Simulation summary

| formula | symmetry | system | theory | remark | vacuum work function [eV] |
|---|---|---|---|---|---|
| (010)-oriented CoNi$_2$Te$_2$ surface | Ibam, No. 72 | 5.2 Å thick layer | r2SCAN | - | 4.44 |
| (11$\bar{2}$0)-oriented Ti$_2$Ge surface | P6$_3$/mmc, No. 194 | 13.4 Å thick layer | r2SCAN | doubtful | 4.27 |
| LaPdGeN | P4/nmm | (100) surface, 3.9 Å film | vdW-DF-cx | doubtful | 2.57 |
| InGaSeTe | - | Sb substituting for Se in a sheet, 1 in 9 | PBEsol | doubtful | 5.47 |
| LaCo2Ga5 | Immm | (100) surface, 7.9 Å film | HSE06 | - | 4.37 |
| CrAl12 | Im-3 | (001) surface, 7.5 Å film | LDA | - | 3.95 |
| (110)-oriented Ru$_2$IrSi$_3$ surface | P4/mmm, No. 123 | 8.3 Å thick layer | PBEsol | - | 4.98 |
| TaRu3Al2 | P4/mmm | (110) surface, 6.5 Å film | mBEEF | - | 4.82 |
| Zr$_2$PtSi$_2$Ge | - | slab model of the (100) surface, film thickness ~8 Å, plane indexed on the ordered lattice, Sn replacing the outermost Ge atoms | PBEsol | - | 4.23 |
| (111)-oriented Ca$_6$Mg$_2$N surface | Fm$\bar{3}$m, No. 225 | 5.9 Å thick layer | r2SCAN | - | 3.33 |
| Ti6Pb2O | P-3m1 | (10-10) surface, 10.3 Å film | LDA | - | 4.25 |
| (100)-oriented Hf$_3$Al$_2$ surface | P4$_2$/mnm, No. 136 | 11.2 Å thick layer | r2SCAN+SOC | - | 3.83 |
| (10$\bar{1}$1)-oriented Y$_4$Ru$_2$Ag surface | R$\bar{3}$m, No. 166 | 8.2 Å thick layer | vdW-DF3-opt2 | - | 2.77 |
| HfTiNi2 | R-3m | (11-20) surface, 8.3 Å film | PBEsol | - | 3.96 |
| (11$\bar{2}$0)-oriented BaNi$_3$ surface | R$\bar{3}$m, No. 166 | 6.1 Å thick layer | r2SCAN+rVV10 | - | 3.00 |
| (0001)-oriented La$_4$Zn$_2$In surface | R$\bar{3}$m, No. 166 | 8.4 Å thick layer | PBEsol | - | 2.44 |
| (110)-oriented Fe$_2$Co$_5$Ni$_2$Si surface | P4/mmm, No. 123 | 5.2 Å thick layer | PBEsol | - | 4.86 |
| Sr$_3$MgIn$_2$ | - | slab model of the (110) surface, about 9 Å thick, with cadmium in place of the outermost indium | SOGGA | - | 2.83 |
| (110)-oriented Zr$_3$TaSi$_2$ surface | Fmm2, No. 42 | 4.5 Å thick layer | r2SCAN | - | 3.64 |
| Ti3Bi | I4/mcm | (100) surface, 10.7 Å film | BEEF-vdW | - | 4.12 |
| CuGe2P3 | Imm2 | (010) surface, 11.3 Å film | HSE06 | - | 4.94 |
| WPt3 | Pmmn | (100) surface, 9.1 Å film | r2SCAN | - | 5.37 |
| (11$\bar{2}$0)-oriented MoRu$_2$Co surface | P$\bar{6}$m2, No. 187 | 5.4 Å thick layer | WC | doubtful | 4.06 |
| (110)-oriented BaLa$_3$ surface | P4/mmm, No. 123 | 7.9 Å thick layer | HISS | - | 2.53 |